Formula; Symmetry; Theory; Remark; Bulk over shear modulus; Longitudinal sound speed [km/s]; Transverse sound speed [km/s]; Mean sound speed [km/s]; Debye temperature [K]; Minimum lattice thermal conductivity [W/(m K)]
PdNi3Zr3As4; Pm; r²SCAN; metallic, and in good metals electrons carry most of the heat; 2.27; 5.36; 2.82; 3.15; 367; 0.93